Simulation summary

[r2SCAN+U+rVV10] trigonal CaPbVCl6 (P-31c): me* = 1.30 m0
[r²SCAN] orthorhombic Sr3Pd2Au9 (Immm): imaginary part of the dielectric constant due to interband transitions at 0.5 eV = 42, imaginary part of the dielectric constant due to interband transitions at 0.75 eV = 32, imaginary part of the dielectric constant due to interband transitions at 1 eV = 30, imaginary part of the dielectric constant due to interband transitions at 1.25 eV = 24, imaginary part of the dielectric constant due to interband transitions at 1.5 eV = 18, imaginary part of the dielectric constant due to interband transitions at 2 eV = 12
[r2SCAN+rVV10] triclinic C10H10O5Pb (P-1): ratio of bulk modulus to shear modulus = 1.90, longitudinal speed of sound = 3.30 km s⁻¹, transverse elastic wave velocity vt = 1.83 km s⁻¹, average elastic wave velocity vm = 2.04 km s⁻¹, ΘD = 286 K, amorphous limit of the lattice thermal conductivity = 0.86 W m⁻¹ K⁻¹
[r2SCAN+U] monoclinic BaVO3 (Cm): NV (300 K) = 2.8e+20 per cm³, ΔE to next VB (same spin) = 0.00 eV, energy separation between the spin-up and spin-down valence-band maxima = 1.75 eV
[r2SCAN+rVV10] monoclinic RbAgYBr5 (C2/c): density-of-states mass of conduction electrons = 0.71 m0, 300 K effective density of conduction-band states NC = 1.5e+19 per cm³, CB1–CB2 separation = 0.34 eV, hole mass = 2.1 m0, valence-band density-of-states effective mass = 1.8 m0, NV (300 K) = 6.2e+19 per cm³
[r2SCAN+rVV10 shifted to the HSE06 gap] trigonal RbCaSbBr6 (P312): lowest photon energy with direct absorption coefficient α_dir ≥ 1 μm⁻¹ = 3.73 eV, calculated onset energy in excess of the band gap Eg = 0.00 eV, lowest photon energy with direct absorption coefficient α_dir ≥ 10 μm⁻¹ = 3.88 eV, linear absorption coefficient (direct transitions, 589 nm) = 0.00 per μm, ideal solar conversion efficiency of a 0.5 micron thick PV cell without phonon-assisted absorption = 0.4 %
[r2SCAN+rVV10] monoclinic C5H4CuN2O4 (P21/c): ratio of bulk modulus to shear modulus = 2.54, longitudinal speed of sound = 4.34 km s⁻¹, transverse elastic wave velocity vt = 2.20 km s⁻¹, average elastic wave velocity vm = 2.47 km s⁻¹, ΘD = 342 K, amorphous limit of the lattice thermal conductivity = 1.1 W m⁻¹ K⁻¹
[r²SCAN] tetragonal Y5ZnAl4 (P4/mmm): imaginary part of the dielectric constant due to interband transitions at 3 eV = 16, imaginary part of the dielectric constant due to interband transitions at 5 eV = 4.2
[r²SCAN] cubic CaYMgIn (F-43m): unscreened Drude plasma frequency ħω_p = 2.91 eV, lowest volume plasmon energy Ep = 10.37 eV, localized surface plasmon resonance quality factor −ε1/ε2 at 633 nm = 0.11, percentage of solar radiation absorbed by an opaque slab = 43 %, visible transmittance T_vis at a film thickness of 10 nm = 25 %, interband ε2 averaged over 800–2500 nm = 34
[r²SCAN] orthorhombic BaAgAuS2 (Cmme): hydrostatic pressure coefficient of the energy gap = -91.6 meV/GPa, calculated hydrostatic deformation potential of the gap (dE_g/dlnV) = 4.98 eV, calculated volume deformation potential of the minimum direct band gap = 4.98 eV, bulk modulus B = 54.4 GPa
[r²SCAN] CaV3Sb4 (Fmmm): shortest V–Sb distance = 2.73 angstrom, shortest Ca–Sb distance = 3.16 angstrom
[r2SCAN+rVV10] triclinic C24H18Cl2N2PdS2 (P-1): energy separation between the two highest valence bands = 0.22 eV
[r2SCAN+rVV10] triclinic SrCa3Ni (P-1): smallest nickel–nickel separation d_min = 2.35 angstrom, shortest Ca–Ni distance = 2.84 angstrom, shortest Sr–Ni distance = 2.97 angstrom
[r²SCAN] cubic MnCoRuSn (F-43m): R at λ = 450 nm = 52 %, R at λ = 550 nm = 49 %, R at λ = 633 nm = 51 %, R at λ = 650 nm = 51 %
[r²SCAN] tetragonal Ag6AuSb (P4/mmm): interband ε2 averaged over 800–2500 nm = 44
[r2SCAN+rVV10] tetragonal Cs3Sn2Br7 (I4/mmm): shortest Sn–Br distance = 2.89 angstrom, shortest Cs–Br distance = 3.54 angstrom